DFT results

Compound; Space group; System; Method; Result
SnGeSe₄; C2/m; +0.75% (100) biaxial strain; rVV10; "energy difference ΔE with respect to the unstrained lattice 0.815 meV/atom; half-trace of the in-plane stress tensor (compression negative) 0.680 GPa"
CaMg₂AsP; P3m1; periodic 3/3 multilayer; r²SCAN; "mass per unit volume 2.885 g/cm3; average nearest-neighbour interatomic distance 2.689 Å; lattice parameter a 4.287 Å; unit-cell edge length c 21.11 Å; average distance from As to its 7 nearest neighbors 2.822 Å; average distance from P to its 7 nearest neighbors 2.786 Å"